We ran r2SCAN+rVV10 on the etch step *YF3 + *O + HF(g) + H2O(g) → *YF3-F + *O-H + H2O(g) (HF splitting its H-F bond over YF3 and O, with H2O as the proton's relay) on fluorinated (111) surface of bixbyite Y2O3 (9.3 F per nm²) (1.94 nm² cell) (remark: one edge is a state of the slab's back; the surface has many forms, and lower ones may exist) and found that its vacuum-referenced energy of the slab's lowest unoccupied state after reaction and desorption of any volatile product is -2.57 eV. When the reaction O-H* + AlEt3 → O-AlEt2* + C2H6 (first ligand exchange) on amorphous InGaZnO4 with a surface OH density of 6.9 nm⁻² (1.16 nm² cell) is calculated with HSE06-D3(BJ)//r2SCAN+rVV10 (remark: one patch of a glass that a learned potential made), the vacuum-referenced LUMO level of the slab after the step and desorption of any gaseous product is -4.20 eV. We ran HSE06-D3(BJ)//r2SCAN+rVV10 on the reaction Zr-O-H* + LaCp3 → Zr-O-La(C5H5)2* + CpH (next cycle's ligand exchange; following O-H* + ZrCl4 → O-ZrCl3* + HCl and then O-ZrCl3* + H2O → O-ZrCl2(OH)* + HCl and then O-ZrCl2(OH)* + H2O → O-ZrCl(OH)2* + HCl and then O-ZrCl(OH)2* + H2O → O-Zr(OH)3* + HCl; the grafted Zr is bonded to one O and one OH of the surface) on α-cristobalite SiO2(101) with 4.9 single silanols per nm² (1.63 nm² cell) and found that its vacuum-referenced LUMO level of the slab after the step and desorption of any gaseous product is -1.54 eV. When the etch step (*Ge)2(*SiH)Ge• + NF3(g) → (*Ge)2(*SiH)GeF + NF2(g) (the dangling bond taking F from NF3) on H-terminated Si0.5Ge0.5(100)-(2×1) with one H per dimer atom (1.22 nm² cell) is calculated with r2SCAN+rVV10 (remark: its k-points omit Γ, so the gap may be too wide; one random arrangement of the alloy), the vacuum-referenced energy of the slab's lowest unoccupied state after reaction and desorption of any volatile product is -3.73 eV. We ran HSE06-D3(BJ)//r2SCAN+rVV10 on the reaction O-H* + O-Mg(C5H5)* → (O)2Mg* + CpH (later ligand exchange; following O-H* + MgCp2 → O-Mg(C5H5)* + CpH; the grafted Mg is bonded to two O and one OH of the surface) on hydroxylated monoclinic HfO2(001), with 7.6 bridging OH per nm² (1.06 nm² cell) and found that its vacuum-referenced LUMO level of the slab after the step and desorption of any gaseous product is -2.12 eV. When the reaction Si-H* + B(OEt)3 → Si-B(OEt)2* + EtOH (ligand exchange on a hydrogen-ended surface) on 2×1-reconstructed Si(100) surface with each dimer atom capped by a single hydrogen atom (1.18 nm² cell) is calculated with r2SCAN+rVV10 (remark: its k-points omit Γ, so the gap may be too wide), the vacuum-referenced LUMO level of the slab after the step and desorption of any gaseous product is -3.03 eV. When the etch step (*Ge)(*GeH)2Ge• + COF2(g) → (*Ge)(*GeH)2GeF + COF(g) (the dangling bond taking F from COF2) on (110)-oriented germanium in which every top surface atom carries one H atom (1.36 nm² cell) is calculated with r2SCAN+rVV10 (remark: its k-points omit Γ, so the gap may be too wide), the vacuum-referenced energy of the slab's lowest unoccupied state after reaction and desorption of any volatile product is -3.05 eV.